Computed values

Ca2BiCrO6 (space group P21/c) by r²SCAN+rVV10 → maximum local magnetic moment 2.34 μ_B, μ_0M 0.00 T, lowest energy among non-FM spin configurations, referenced to FM -7 meV per magnetic atom
ScMo2O6 (space group P21/c) by r²SCAN+rVV10 → maximum local magnetic moment 0.12 μ_B, μ_0M 0.06 T, Fermi-level spin polarization magnitude 3 %
MoCrP2 (space group Pmn21) by DFT-r2SCAN → maximum local magnetic moment 2.36 μ_B, μ_0M 0.00 T, Fermi-level spin polarization magnitude 0.00 %, lowest energy among non-FM spin configurations, referenced to FM -116 meV per magnetic atom
MoAl31Bi16Sb16 (space group P1) by HSEsol (remark: the magnetic order is undecided) → maximum local magnetic moment 2.20 μ_B, μ_0M 0.02 T
LaMn2B6 (space group Immm) by DFT-r2SCAN → maximum local magnetic moment 2.22 μ_B, μ_0M 0.00 T, Fermi-level spin polarization magnitude 0.00 %, lowest energy among non-FM spin configurations, referenced to FM -130 meV per magnetic atom
cobalt carbodiimide (space group P63/mmc) by r²SCAN+U → maximum local magnetic moment 2.58 μ_B, μ_0M 0.00 T, lowest energy among non-FM spin configurations, referenced to FM -60 meV per magnetic atom
Co7Pt (space group Fm-3m) by DFT-r2SCAN → maximum local magnetic moment 2.04 μ_B, μ_0M 1.74 T, Fermi-level spin polarization magnitude 68 %, lowest energy among non-FM spin configurations, referenced to FM 128 meV per magnetic atom
EuOs2P2 (space group I4/mmm) by DFT-r2SCAN → maximum local magnetic moment 6.79 μ_B, μ_0M 0.90 T, Fermi-level spin polarization magnitude 35 %, lowest energy among non-FM spin configurations, referenced to FM 10 meV per magnetic atom
trirutile Ta2VO6 by DFT-r2SCAN → maximum local magnetic moment 2.06 μ_B, μ_0M 0.00 T, lowest energy among non-FM spin configurations, referenced to FM -16 meV per magnetic atom
Ca2CrWO6 (space group P21/c) by r²SCAN+U (remark: the magnetic order is undecided) → maximum local magnetic moment 2.35 μ_B, μ_0M 0.20 T, lowest energy among non-FM spin configurations, referenced to FM -22.1 meV per magnetic atom
GaIr2O6 (space group P321) by DFT-r2SCAN (remark: the magnetic order is undecided) → maximum local magnetic moment 0.54 μ_B, μ_0M 0.00 T, Fermi-level spin polarization magnitude 0.00 %, lowest energy among non-FM spin configurations, referenced to FM -2 meV per magnetic atom
Sc3B4 (space group Immm) by r²SCAN+rVV10 → maximum local magnetic moment 0.20 μ_B, μ_0M 0.12 T, Fermi-level spin polarization magnitude 41 %, lowest energy among non-FM spin configurations, referenced to FM 13 meV per magnetic atom
manganochromite (manganese chromite) by r²SCAN+U+rVV10 → maximum local magnetic moment 4.00 μ_B, μ_0M 0.16 T, lowest energy among non-FM spin configurations, referenced to FM -27 meV per magnetic atom [measured: saturation moment per atom = 0.171 μB (spinel, 4 K)]
Pr2Co14Al3 (space group R-3m) by DFT-r2SCAN (remark: 4f moments left out) → maximum local magnetic moment 1.84 μ_B, μ_0M 0.98 T, Fermi-level spin polarization magnitude 56 %, lowest energy among non-FM spin configurations, referenced to FM 63 meV per magnetic atom
CeTe2I2 (space group C2/m) by r²SCAN+rVV10 (remark: the magnetic order is undecided) → maximum local magnetic moment 0.68 μ_B, μ_0M 0.00 T
Cs8K8Pb15AuCl48 (space group P1) by r²SCAN+rVV10 (remark: the magnetic order is undecided) → maximum local magnetic moment 0.43 μ_B, μ_0M 0.00 T, lowest energy among non-FM spin configurations, referenced to FM -1 meV per magnetic atom